Relaxed structures from a DFT study of the reaction O-Co(C5H5)* + HCOOH → O-Co(O2CH)* + CpH (co-reactant's ligand exchange; following O-H* + CoCp2 → O-Co(C5H5)* + CpH; the grafted Co is bonded to one O and one OH of the surface) on α-cristobalite SiO2(101) with 4.9 single silanols per nm²

They can include metastable forms and reference structures, such as a clean host or a free molecule. Learned potentials proposed many of the starting structures, and made any amorphous part.

A slab (CCoH16O66Si32, net moment 3 μB), relaxed in r2SCAN+rVV10 with the first 40 atoms held:
116
Lattice="12.8567 0 0 -2.0524 12.6918 0 0 0 25" pbc="T T F"
H 7.08 2.814 6
H 3.353 5.987 6
H -0.375 9.16 6
H 8.755 12.333 6
H 1.73 0.184 6.474
H 10.859 3.357 6.474
H 7.132 6.53 6.474
H 3.405 9.703 6.474
O 5.86 1.102 7.332
O 2.133 4.275 7.332
O 11.262 7.448 7.332
O 7.535 10.621 7.332
Si 6.589 2.542 7.355
Si 2.862 5.715 7.355
Si -0.866 8.888 7.355
Si 8.264 12.061 7.355
Si 2.254 0.294 7.843
O 9.266 0.518 7.774
Si 11.383 3.467 7.843
O 5.539 3.691 7.774
Si 7.656 6.64 7.843
O 1.812 6.864 7.774
Si 3.929 9.813 7.843
O 10.942 10.037 7.774
O 0 2.816 7.898
O 9.129 5.989 7.898
O 5.402 9.162 7.898
O 1.675 12.335 7.898
Si 5.232 0.017 8.345
O 2.383 1.84 8.29
Si 1.505 3.19 8.345
O 11.512 5.013 8.29
Si 10.634 6.363 8.345
O 7.785 8.186 8.29
Si 6.907 9.536 8.345
O 4.058 11.358 8.29
O 7.806 2.577 8.414
O 4.078 5.75 8.414
O 0.351 8.923 8.414
O 9.48 12.096 8.414
Si 9.108 1.72 8.852
O 10.407 2.676 8.865
Si 5.379 4.895 8.854
O 6.681 5.849 8.862
Si 1.649 8.063 8.852
O 2.952 9.02 8.862
Si 10.778 11.236 8.854
O -0.777 12.193 8.863
O 5.222 0.639 9.844
O 1.517 3.833 9.821
O 10.652 7.01 9.821
O 6.954 10.186 9.817
O 1.461 7.462 10.338
O 10.565 10.654 10.344
O 8.925 1.147 10.355
O 5.202 4.344 10.363
O 9.2 5.35 11.241
O 5.451 8.528 11.192
Si 6.261 9.926 11.238
Si 4.531 0.422 11.29
O 0.064 2.174 11.251
Si 0.842 3.596 11.262
Si 9.98 6.77 11.262
O 1.67 11.721 11.284
O 5.242 11.144 11.55
O -0.18 4.805 11.587
O 8.954 7.974 11.593
O 3.589 1.674 11.667
Si 9.405 1.367 11.887
Si 5.669 4.576 11.898
Si 1.924 7.711 11.871
Si 11.057 10.852 11.878
O 3.401 7.104 12.133
O -0.348 10.206 12.1
O 10.867 0.757 12.161
O 7.134 3.956 12.162
O 2.045 9.277 12.199
O -1.673 12.422 12.237
O 9.497 2.928 12.269
O 5.795 6.145 12.272
O 5.717 0.391 12.421
Si 12.427 1.116 12.385
O 2 3.635 12.385
Si 8.686 4.319 12.388
O 11.137 6.795 12.392
Si 4.939 7.509 12.354
O 7.39 9.947 12.394
Si 1.184 10.64 12.422
Si -0.396 5.931 12.737
Si 8.724 9.092 12.745
Si 5.029 12.268 12.677
O 8.334 0.569 12.821
Si 3.337 2.821 12.795
O 4.608 3.821 12.849
O 0.879 6.92 12.823
O 9.983 10.097 12.831
O 8.935 5 13.847
O 5.172 8.263 13.791
O -0.185 1.776 13.852
O 1.41 11.221 13.878
O 4.719 11.474 14.114
H 0.716 1.716 14.2
O 2.985 2.205 14.245
H 9.847 4.965 14.17
O -0.752 5.212 14.156
H 6.062 8.167 14.158
O 8.363 8.368 14.159
H 5.005 10.547 14.168
H 8.759 7.509 14.336
H -0.308 4.383 14.362
H 3.697 1.891 14.83
Co 2.828 11.854 14.842
O 4.98 1.04 15.685
C 5.147 0.457 16.805
O 3.132 11.897 16.87
H 5.268 1.062 17.712

A slab (CCoH16O66Si32, net moment 3 μB), relaxed in r2SCAN+rVV10 with the first 40 atoms held:
116
Lattice="12.8567 0 0 -2.0524 12.6918 0 0 0 25" pbc="T T F"
H 7.08 2.814 6
H 3.353 5.987 6
H -0.375 9.16 6
H 8.755 12.333 6
H 1.73 0.184 6.474
H 10.859 3.357 6.474
H 7.132 6.53 6.474
H 3.405 9.703 6.474
O 5.86 1.102 7.332
O 2.133 4.275 7.332
O 11.262 7.448 7.332
O 7.535 10.621 7.332
Si 6.589 2.542 7.355
Si 2.862 5.715 7.355
Si -0.866 8.888 7.355
Si 8.264 12.061 7.355
Si 2.254 0.294 7.843
O 9.266 0.518 7.774
Si 11.383 3.467 7.843
O 5.539 3.691 7.774
Si 7.656 6.64 7.843
O 1.812 6.864 7.774
Si 3.929 9.813 7.843
O 10.942 10.037 7.774
O 0 2.816 7.898
O 9.129 5.989 7.898
O 5.402 9.162 7.898
O 1.675 12.335 7.898
Si 5.232 0.017 8.345
O 2.383 1.84 8.29
Si 1.505 3.19 8.345
O 11.512 5.013 8.29
Si 10.634 6.363 8.345
O 7.785 8.186 8.29
Si 6.907 9.536 8.345
O 4.058 11.358 8.29
O 7.806 2.577 8.414
O 4.078 5.75 8.414
O 0.351 8.923 8.414
O 9.48 12.096 8.414
Si 9.107 1.721 8.848
O 10.408 2.675 8.865
Si 5.375 4.89 8.855
O 6.679 5.845 8.865
Si 1.648 8.066 8.854
O 2.956 9.016 8.864
Si 10.781 11.239 8.851
O -0.775 12.195 8.862
O 5.283 0.657 9.822
O 1.543 3.837 9.821
O 10.633 6.998 9.829
O 6.917 10.154 9.839
O 8.927 1.138 10.346
O 5.168 4.304 10.347
O 10.591 10.672 10.35
O 1.43 7.514 10.356
Si 4.586 0.371 11.241
O 0.081 2.172 11.214
O 1.783 11.637 11.188
Si 0.876 3.583 11.262
O 9.184 5.362 11.282
Si 9.986 6.771 11.289
O 5.522 8.469 11.3
Si 6.294 9.889 11.301
O 3.56 1.569 11.569
O -0.133 4.789 11.608
O 8.991 7.992 11.646
O 5.261 11.096 11.65
Si 9.433 1.371 11.866
Si 5.652 4.479 11.884
Si 1.926 7.696 11.887
Si -1.751 10.885 11.872
O 10.894 0.747 12.122
O 7.129 3.863 12.085
O 3.392 7.044 12.064
O -0.288 10.251 12.085
O 9.53 2.932 12.24
O -1.618 12.455 12.24
O 5.756 6.036 12.288
O 2.075 9.251 12.308
O 5.751 0.395 12.379
Si 12.443 1.129 12.357
O 2.034 3.564 12.393
Si 8.656 4.289 12.381
O 11.165 6.767 12.392
Si 4.927 7.418 12.39
O 7.457 9.95 12.418
Si 1.25 10.651 12.382
Si 3.342 2.674 12.735
Si 5.056 12.297 12.699
O 8.381 0.575 12.82
O 4.619 3.663 12.831
Si -0.376 5.906 12.76
O 0.889 6.91 12.848
Si 8.805 9.124 12.799
O 10.056 10.141 12.843
O -0.2 1.819 13.82
O 1.524 11.389 13.783
O 8.774 4.908 13.873
O 5.153 8.077 13.851
H 3.226 0.943 14.131
O 3.018 1.889 14.127
H 0.701 1.778 14.169
H 9.657 5.108 14.206
O -0.701 5.176 14.176
O 4.757 11.653 14.212
H -0.421 4.26 14.278
O 8.679 8.486 14.278
H 7.963 7.862 14.429
H 4.41 8.181 14.468
H 5.515 11.308 14.697
Co 2.928 10.958 14.9
O 3.238 9.003 15.553
C 3.64 9.507 16.643
O 3.649 10.759 16.788
H 3.986 8.855 17.455
